SevenNet-l3i5 (machine-learned potential) run on La4InGa3O12 (P-1) finished: bulk modulus = 150 GPa
r²SCAN run on Li2AgAsS4 (I-42m) finished: bulk modulus = 40 GPa
PET-OMAD-S (machine-learned potential) run on SrCaNCl (R3m) finished: bulk modulus = 55 GPa
PBEsol run on V2MnRu3 (P4/mmm) (remark: not the ground state) finished: bulk modulus = 243 GPa
MACE-MPA-0 (machine-learned potential) run on Al3GaBi4S8 (P-1) finished: bulk modulus = 77 GPa
PBEsol run on FeCoNi3 (Cm) finished: bulk modulus = 226 GPa
PBEsol run on Ba3In2Ge2 (Immm) finished: bulk modulus = 34 GPa
PBEsol run on Mg2Cd2Te3S (Cm) finished: bulk modulus = 42 GPa